| Crystal | Symmetry | System | Theory | Result |
|---|---|---|---|---|
| GaN (gallium nitride) | P6₃mc | ordered alloy with Sc substituting for 1 of 6 Ga atoms, wurtzite phase, neutral Ga₅ScN₆ cell with P31m symmetry, under uniaxial tensile stress in the [0001] direction | DFT-r2SCAN | minimum Ga–N distance at maximum stress among atoms that are neighbors in the unstrained crystal 1.95 angstrom; d_max(Ga–N) at peak stress over pairs that are neighbors at zero strain 2.30 angstrom; minimum Sc–N distance at maximum stress among atoms that are neighbors in the unstrained crystal 2.09 angstrom; d_max(Sc–N) at peak stress over pairs that are neighbors at zero strain 2.27 angstrom |
| gaseous Ga(iPr-amd) | - | iPr-amd: N,N'-diisopropylacetamidinato | PBE0-D3(BJ) | smallest Ga-N interatomic distance, central atom to ligand 2.122 angstrom; r_max(Ga–N), central atom to ligand 2.131 angstrom; intrinsic atomic orbital charge on the central Ga 0.28 e; QTAIM atomic charge q(Ga) at the central atom 0.63 e |
| gaseous Ga(NiPr2)3 | - | - | PBE0-D3(BJ) | smallest Ga-N interatomic distance, central atom to ligand 1.837 angstrom; r_max(Ga–N), central atom to ligand 1.848 angstrom; intrinsic atomic orbital charge on the central Ga 0.86 e; QTAIM atomic charge q(Ga) at the central atom 1.68 e |